DFT results

According to r²SCAN+rVV10, Ca5GaBi6 in C2/m has a Drude plasma energy ħΩ_p of 4.92 eV, an RMS Fermi velocity of 9.07 ×10⁵ m/s, a ρ·λ of 19.4 ×10⁻¹⁶ Ω m², a ħω_p,min of 1.92 eV, a maximum Drude plasma frequency of 6.03 eV and a product of resistivity and electron mean free path along the most favourable axis of 13.0 ×10⁻¹⁶ Ω m².
At the r2SCAN level, Sr2AgGa3 in Fmmm shows an enthalpy of formation of -0.48 eV per atom.